Within PBEsol, MoO3 [P4/nmm] (remark: doubtful) is found to have an elastic constant C44 of 46.43 GPa, a Poisson's ratio (Hill average) of 0.245, a longitudinal speed of sound in a polycrystal of 7.413 km/s, a transverse speed of sound in a polycrystal of 4.305 km/s and an elastic Debye temperature of 589.5 K. Measurements on MoO3 (Pnma) find a Debye temperature of 340 K (calorimetric, specific heat).